Within LAK on r2SCAN geometries, a Ga atom (bonded to 4 O; 3.93 Å from the defect) at an O vacancy (charge +2; the missing O was bonded to 1 In, 2 Ga and 1 Zn; nearest metals Ga at 1.9 Å, Ga at 2.2 Å, Zn at 2.3 Å, In at 2.7 Å and Ga at 3.0 Å) in a-InGaZnO (In:Ga:Zn = 2:3:1) (remark: such values missed their lab check; a learned potential made the glass) is found to have a ⁷¹Ga quadrupole coupling constant (C_Q) of 13.7 MHz. Within harmonic transition-state theory on optB88-vdW//rev-vdW-DF2, the surface dissociation step C2H2(ad) → 2 CH(ad) on iridium(211) (remark: the same calculation in rev-vdW-DF2 missed its lab check on barriers) is found to have a base-10 logarithm of the forward reaction rate constant in s⁻¹ at 200 °C of 1.6, a base-10 logarithm of the forward reaction rate constant in s⁻¹ at 300 °C of 3.6, a base-10 logarithm of the forward reaction rate constant in s⁻¹ at 400 °C of 5.1, a common logarithm of the rate constant of the back reaction in s⁻¹ per site, at 300 °C and unit coverages of 1.3 and a log10 of the reactive sticking coefficient at 300 °C of 0.0. Within r2SCAN+rVV10, rocksalt AlN co-doped with 8.33% Zn on the cation sublattice and 8.33% O on the anion sublattice (stress-free, one quasi-random Al44Zn4N44O4 cell) is found to have a CN_eff(O) of 5.4 and a mean bond length around O of 2.046 angstrom. an O vacancy with added H near the interface of amorphous Al2O3 on amorphous InGaZnO4 (0.4 Å into the amorphous Al2O3 from interface 2) was studied in HSE06 hybrid DFT (remark: one site in one model; includes a wider rearrangement of the stack; an unsure charge correction; a lower structure may be missing; the passivant doesn't stay bonded at the defect; not checked against measurements), where its E_reaction (passivation, H2 reservoir) at E_F = E_midgap of amorphous InGaZnO4, negative for exothermic equals -2.42 eV. Within scalar-relativistic MP2, the H–La pair (neutral atoms, isolated) (lowest electronic state found, spin-unrestricted) (remark: unlike r2SCAN's) is found to have a number of excess majority-spin electrons at a distance of 0.05 Å of 4, a number of excess majority-spin electrons at a distance of 0.07 Å of 4, a number of excess majority-spin electrons at a distance of 1.4 Å of 0.00, a number of excess majority-spin electrons at a distance of 1.5 Å of 0.00 and a number of excess majority-spin electrons at a distance of 1.6 Å of 0.00. Within rev-vdW-DF2//r2SCAN+rVV10, the reaction O-H* + O-Hf(NMe2)3* → (O)2Hf(NMe2)2* + HNMe2 (later ligand exchange; following O-H* + Hf(NMe2)4 → O-Hf(NMe2)3* + HNMe2; the grafted Hf is bonded to two O of the surface) on monoclinic ZrO2(-111) ALD starting surface with 4.5 bridging hydroxyls (OH) per nm² (1.33 nm² cell) (remark: r2SCAN+rVV10 missed its lab check on barriers; may be largely strain) is found to have an activation energy of 1.09 eV and a barrier for the back reaction of the adsorbed products of 1.01 eV. Within ωB97M(2)//PBE0-D3(BJ), the gas-phase reaction [Zn(iPr)2]2 → 2 Zn(iPr)2 (remark: not checked against measurements; the dimer is a loose pair) is found to have a ΔH_298K of dissociation of 33.4 kJ/mol. Within TASK on r2SCAN geometries, InP (F-43m) with a substitutional selenium concentration of 1.2×10²¹ cm⁻³ (6.25% of the phosphorus sublattice) (periodic array of neutral dopants, at the undoped r2SCAN+rVV10 lattice, no spin-orbit coupling) (remark: not checked against measurements) is found to have a doping-induced valence band edge shift (aligned at the host cores) of -0.114 eV, a valence-band-edge spectral weight after doping of 98 %, a proportion of the VBM wavefunction residing on Se of 3.1 %, a ΔE_CBM (doped minus undoped, host cores aligned) of -0.170 eV, an unfolded spectral weight of the conduction band minimum of 98 % and a Se contribution to the conduction band minimum of 3.0 %.